r2SCAN meta-GGA run on Ca3TiNb3N8 (space group R-3m) finished: absorptive part of the interband relative permittivity at 0.5 eV = 6.7, absorptive part of the interband relative permittivity at 0.75 eV = 1.2, absorptive part of the interband relative permittivity at 1 eV = 1.9, absorptive part of the interband relative permittivity at 1.25 eV = 0.55, absorptive part of the interband relative permittivity at 1.5 eV = 0.37, absorptive part of the interband relative permittivity at 2 eV = 3.7
r2SCAN meta-GGA run on AuPb3 (space group I-42m) finished: g(E_F) = 0.45 per eV per atom
r²SCAN+rVV10 run on ErSCl (space group Pmmn) finished: shortest Er–Cl bond length = 2.63 Å, shortest Er–S bond length = 2.68 Å
r²SCAN+rVV10 run on Na2Pu2TiSe6 (space group C2/m) finished: magnetic moment = 0.91 μB per atom